Calculated properties

1. ZnO, Re<sub>Zn</sub>, charge +2, spin 3/2, about Cs symmetry, nucleus: Zn with 4 O at 1.90 to 2.15 Å, 3.02 Å from the atom with the most spin: PBEsol on HSE06 geometries (remark: another electronic state than HSE06's; the isotropic part lacks core polarization) isotropic ⁶⁷Zn hyperfine coupling a 10.9 MHz, axial ⁶⁷Zn hyperfine coupling b (A∥ = a + 2b) 0.18 MHz
2. cubic diamond (C), Zn<sub>C</sub>, charge +1, spin 3/2, about Td symmetry, nucleus: Zn with 4 C at 1.82 Å, part of the defect, 1.82 Å from the atom with the most spin: DD-PBE0 on HSE06 geometries (remark: the isotropic part lacks core polarization) isotropic ⁶⁷Zn hyperfine coupling a -44.5 MHz, axial ⁶⁷Zn hyperfine coupling b (A∥ = a + 2b) 0.00 MHz
3. AlN, Zn<sub>Al</sub>–Zr<sub>Al</sub>, charge -1, spin 1/2, about Cs symmetry, nucleus: Zn with 4 N at 1.99 to 2.06 Å, part of the defect, 2.87 Å from the atom with the most spin: PBEsol on HSE06 geometries (remark: the isotropic part lacks core polarization) isotropic ⁶⁷Zn hyperfine coupling a -1.50 MHz, axial ⁶⁷Zn hyperfine coupling b (A∥ = a + 2b) -1.00 MHz
4. monoclinic Ga<sub>2</sub>O<sub>3</sub>, Ge<sub>Ga</sub>–Zn<sub>Ga</sub>, charge +1, spin 1/2, on the Ga site with 4 O at a mean 1.84 Å and the Ga site with 4 O at a mean 1.84 Å, about C1 symmetry, nucleus: Zn with 4 O at 1.87 to 2.01 Å, part of the defect, 2.01 Å from the atom with the most spin: DD-PBE0 on HSE06 geometries (remark: the isotropic part lacks core polarization) isotropic ⁶⁷Zn hyperfine coupling a -12.3 MHz, axial ⁶⁷Zn hyperfine coupling b (A∥ = a + 2b) -1.25 MHz
5. corundum (Al<sub>2</sub>O<sub>3</sub>), Hf<sub>Al</sub>–Zn<sub>Al</sub>, charge +1, spin 1/2, about C1 symmetry, nucleus: Zn with 6 O at 1.91 to 2.19 Å, part of the defect, 1.95 Å from the atom with the most spin: r²SCAN on HSE06 geometries (remark: HSE06, which gave the structure, may spread the hole too far; the isotropic part lacks core polarization) isotropic ⁶⁷Zn hyperfine coupling a -48.2 MHz, axial ⁶⁷Zn hyperfine coupling b (A∥ = a + 2b) 15.5 MHz
6. GaP, Cd<sub>Ga</sub>–Zn<sub>Ga</sub>, charge -1, spin 1/2, about Cs symmetry, nucleus: Zn with 4 P at 2.34 to 2.39 Å, part of the defect, 2.36 Å from the atom with the most spin: PBEsol on HSE06 geometries (remark: the isotropic part lacks core polarization) isotropic ⁶⁷Zn hyperfine coupling a -5.91 MHz, axial ⁶⁷Zn hyperfine coupling b (A∥ = a + 2b) 2.43 MHz
7. InGaZnO4 (space group P2/m), Ga on Zn's site next to Li on Zn's site, Ga and Zn ordered in rows, charge +1, spin 1/2, about C1 symmetry, nucleus: Zn with 4 O at 1.96 to 2.04 Å, 2.04 Å from the atom with the most spin: r²SCAN on HSE06 geometries (remark: the isotropic part lacks core polarization) isotropic ⁶⁷Zn hyperfine coupling a -14.7 MHz, axial ⁶⁷Zn hyperfine coupling b (A∥ = a + 2b) -1.18 MHz
8. cubic Y2O3 (space group Ia-3), Zn on Y's site, charge 0, spin 1/2, on the Y site with 6 O at a mean 2.28 Å, about C1 symmetry, nucleus: Zn with 4 O at 2.00 to 2.21 Å, part of the defect, 2.86 Å from the atom with the most spin: DD-PBE0 on HSE06 geometries (remark: a lower, rearranged state exists; the isotropic part lacks core polarization) isotropic ⁶⁷Zn hyperfine coupling a -11.2 MHz, axial ⁶⁷Zn hyperfine coupling b (A∥ = a + 2b) 0.53 MHz